Simulation summary

Task: estimate the r2SCAN meta-GGA result for a neutral aluminum vacancy defect (VAl) in AlIr3 (Pm-3m) (calculated in a cell of 32 atoms).
Answer: density of states within about 0.4 eV of the Fermi level 0.889 states/eV per atom

Q: What does PBE+D3(BJ) give for vanadium at the tungsten position in WNbSSe3 (P3m1) (1 out of 4) (remark: doubtful)?
A: The density of states within about 0.4 eV of the Fermi level is 0.531 states/eV per atom.

Q: What does AM05 give for platinum at the nickel position (PtNi) (next to 4 Co, 6 Cu and 2 Ni) in Cu2NiCo (Cm) (25% Pt substitution)?
A: The density of states within about 0.4 eV of the Fermi level is 1.025 states/eV per atom, the spin polarisation near the Fermi level is -60.97 %, the net spin moment of the cell is 7.918 μB and the largest spin moment on one atom is 1.688 μB.

Task: estimate the DFT (PBE) result for TeSe (P4/mmm).
Answer: density of states within about 0.4 eV of the Fermi level 0.608 states/eV per atom

Task: estimate the PBE+D4 result for a neutral aluminum antisite on the antimony site (AlSb) in AlIn3N3Sb (Pmm2) (calculated in a cell of 32 atoms).
Answer: density of states within about 0.4 eV of the Fermi level 0.127 states/eV per atom

Q: What does DFT (PBE) give for tungsten at the molybdenum position (WMo) (site 1 of 2) in Mo3TaN4 (C2/m) (8.33% W substitution)?
A: The density of states within about 0.4 eV of the Fermi level is 0.427 states/eV per atom.

Task: estimate the DFT (PBE) result for Heusler GaMnCo2 (Fm-3m).
Answer: density of states within about 0.4 eV of the Fermi level 0.591 states/eV per atom, spin polarisation near the Fermi level 64.34 % and largest spin moment on one atom 2.655 μB
Experimentally, it has an ordered moment of 3 μB (L21, for Mn).

Q: What does r2SCAN meta-GGA give for a neutral nickel antisite on the germanium site (NiGe) in Ni2GeSi (P21/m) (calculated in a cell of 32 atoms)?
A: The density of states within about 0.4 eV of the Fermi level is 0.381 states/eV per atom.